We ran hybrid DFT (HSE06) on monoclinic Cu1 La1 S3 Sn1 [No. 11] and found that its calculated electronic band gap is 1.54 eV.
When rhombohedral Co3 O8 Te1 [No. 166] is calculated with r2SCAN+U, the calculated electronic band gap is 0.00 eV.
When monoclinic Cl6 K1 Np1 Rb2 [No. 14] is calculated with r2SCAN+rVV10, the calculated electronic band gap is 1.90 eV.
We ran hybrid DFT (HSE06) on monoclinic Mn2 S4 Ti1 [No. 8] and found that its calculated electronic band gap is 0.51 eV.
When orthorhombic Bi1 Ca2 Ir1 O8 [No. 65] is calculated with DFT (r2SCAN), the calculated electronic band gap is 0.43 eV.
When rhombohedral Bi1 O3 Sc1 [No. 160] is calculated with hybrid DFT (HSE06), the calculated electronic band gap is 4.30 eV.
We ran hybrid DFT (HSE06) on V(SO4)2 [P1] and found that its calculated electronic band gap is 2.40 eV.
When tetragonal ordered Hf0.5Ti0.5GeO4 [No. 119] is calculated with hybrid DFT (HSE06), the calculated electronic band gap is 4.50 eV.
When monoclinic Li3 Nd2 Sm1 Te6 [No. 12] is calculated with hybrid DFT (HSE06) (remark: 4f levels left out), the calculated electronic band gap is 1.33 eV.
We ran hybrid DFT (HSE06) on orthorhombic Ba2 Mo1 O4 [No. 71] and found that its calculated electronic band gap is 0.00 eV.
When monoclinic Al1 K1 Mg1 Sb2 [No. 12] is calculated with hybrid DFT (HSE06), the calculated electronic band gap is 1.36 eV.
When trigonal Nb1 O6 Pb1 V1 [No. 143] is calculated with hybrid DFT (HSE06), the calculated electronic band gap is 2.95 eV.
We ran hybrid DFT (HSE06) on monoclinic Ba2 Ce1 Nb1 O6 [No. 12] and found that its calculated electronic band gap is 2.03 eV.
When rhombohedral P2 S6 Si1 [No. 146] is calculated with r2SCAN+rVV10, the calculated electronic band gap is 1.93 eV.
We ran DFT (r2SCAN) on tetragonal P1 S1 Sc1 [No. 129] and found that its calculated electronic band gap is 0.00 eV.
We ran hybrid DFT (HSE06) on monoclinic C12H20O5 [No. 5] and found that its calculated electronic band gap is 5.82 eV.
We ran hybrid DFT (HSE06) on monoclinic Ca1 N10 Si7 [No. 7] and found that its calculated electronic band gap is 5.10 eV.
When tetragonal Ge1 Ni2 Y5 [No. 140] is calculated with DFT (r2SCAN), the calculated electronic band gap is 0.00 eV.
We ran hybrid DFT (HSE06) on AgCuHgF6 [P42nm] and found that its calculated electronic band gap is 0.77 eV.
When Mg2In2S5 [R3m] is calculated with hybrid DFT (HSE06), the calculated electronic band gap is 1.89 eV.
We ran hybrid DFT (HSE06) on tetragonal Br7 Cu1 Rb2 [No. 139] and found that its calculated electronic band gap is 1.10 eV.
When rhombohedral B1 Ba2 Ge1 Pt6 [No. 166] is calculated with DFT (r2SCAN), the calculated electronic band gap is 0.00 eV.
We ran hybrid DFT (HSE06) on rhombohedral B1 Br12 Sc7 [No. 148] and found that its calculated electronic band gap is 0.78 eV.
We ran DFT (r2SCAN) on cubic Mo5 V3 [No. 229] and found that its calculated electronic band gap is 0.00 eV.
When monoclinic Cr1 Li4 O6 Sc1 [No. 5] is calculated with hybrid DFT (HSE06), the calculated electronic band gap is 2.26 eV.
When tetragonal In1 O1 Sr1 Y2 [No. 123] is calculated with DFT (r2SCAN), the calculated electronic band gap is 0.00 eV.
When orthorhombic C16H12Br2N4O [No. 43] is calculated with hybrid DFT (HSE06), the calculated electronic band gap is 3.79 eV.
When monoclinic C2 Fr1 O6 Sc1 [No. 15] is calculated with DFT (r2SCAN), the calculated electronic band gap is 3.97 eV.
We ran hybrid DFT (HSE06) on monoclinic Ag1 Be1 F4 Tl1 [No. 11] and found that its calculated electronic band gap is 4.28 eV.
When Y2ScZn2 [P4/mbm] is calculated with DFT (r2SCAN), the calculated electronic band gap is 0.00 eV.
When monoclinic Pt2 Sc2 Sn1 [No. 15] is calculated with DFT (r2SCAN), the calculated electronic band gap is 0.00 eV.
When tetragonal Fr1 Na2 Se4 Ta1 [No. 121] is calculated with r2SCAN+rVV10, the calculated electronic band gap is 2.39 eV.